Calculated properties

Within PBE+D3(BJ), a two-dimensional crystal of Bi3SbSe3Te3 in No. 6 (N = 2 layers) is found to have an electron band mass of 0.11 m₀.